formula & space group & method & remark & highest zone-center phonon [cm-1] \\
\hline
GaAl2P3 & Immm & GGA-PBEsol & without LO-TO splitting & 312 \\